Simulation summary

[HSE06+SOC] zinc telluride/Hg0.375Mg0.625Se interface, coherently strained to (001)-oriented ZnTe: band offset CBM(Hg0.375Mg0.625Se) − CBM(ZnTe) = -1.266 eV, band offset VBM(ZnTe) − VBM(Hg0.375Mg0.625Se) = 0.952 eV, calculated energy gap of ZnTe = 1.989 eV, calculated energy gap of Hg0.375Mg0.625Se = 1.675 eV
[a dielectric-dependent hybrid+SOC] β-Al0.75In0.5Ga0.75O3/β-Al0.25In0.25Ga1.5O3 interface, coherently strained to (010)-oriented β-Al0.25In0.25Ga1.5O3: band offset CBM(β-Al0.25In0.25Ga1.5O3) − CBM(β-Al0.75In0.5Ga0.75O3) = -0.011 eV, calculated energy gap of β-Al0.75In0.5Ga0.75O3 = 4.956 eV, calculated energy gap of β-Al0.25In0.25Ga1.5O3 = 4.944 eV